Simulation summary

* Sc₃HfPd₄ (No. 166): GGA-PBEsol volume 18 Å^3/atom
* ScIrAl₂ (No. 63): GGA-PBEsol volume 17 Å^3/atom
* VNiGa (No. 187): r²SCAN volume 13 Å^3/atom
* Ni₃GeSi (No. 187): r²SCAN volume 12 Å^3/atom